DFT results

transition-state theory on r²SCAN+rVV10 predicts that H_1 on Cu(111) (remark: this method missed its lab check on barriers) has a k_hop per path along the easiest direction (T = 25 °C) of 8.1e+10 s⁻¹ and a k_hop per path along the easiest direction (T = 100 °C) of 2.3e+11 s⁻¹. transition-state theory on r²SCAN+rVV10 with PBEsol's prefactor predicts that W_1 on Ru(10-10) (remark: this method missed its lab check on barriers; the slab's magnetism may be an artefact) has a k_hop per path along the easiest direction (T = 25 °C) of 5500 s⁻¹, a k_hop per path along the easiest direction (T = 100 °C) of 320000 s⁻¹, a k_hop per path along the easiest direction (T = 250 °C) of 3.2e+07 s⁻¹ and a k_hop per path along the easiest direction (T = 400 °C) of 4.1e+08 s⁻¹. transition-state theory on RPBE with r²SCAN+rVV10's prefactor gives an isolated Cu adatom on Mo(110) whose top layer contains Al at a fraction of 1/4 (remark: not checked against measurements; the added element's arrangement is assumed) a k_hop per path along the easiest direction (T = 25 °C) of 1.2e+06 s⁻¹, a k_hop per path along the easiest direction (T = 100 °C) of 2e+07 s⁻¹, a k_hop per path along the easiest direction (T = 250 °C) of 4.6e+08 s⁻¹ and a k_hop per path along the easiest direction (T = 400 °C) of 2.6e+09 s⁻¹. transition-state theory on PBEsol with r²SCAN+rVV10's prefactor gives an isolated Cu adatom on W(110) whose top layer contains Pb at a fraction of 1/4 (remark: not checked against measurements; the added element's arrangement is assumed) a k_hop per path along the easiest direction (T = 25 °C) of 0.015 s⁻¹, a k_hop per path along the easiest direction (T = 100 °C) of 14 s⁻¹, a k_hop per path along the easiest direction (T = 250 °C) of 32000 s⁻¹ and a k_hop per path along the easiest direction (T = 400 °C) of 2.4e+06 s⁻¹.